First-principles data

[CHGNet 0.3.0 (machine-learned potential)] CrB-type ScSi [Cmcm], at 2 GPa: V/N = 17.8 Å³/atom
[Stillinger-Weber (force field)] cubic Zn3HgS4 [P-43m], P-42m-ordered: V/N = 21.2 Å³/atom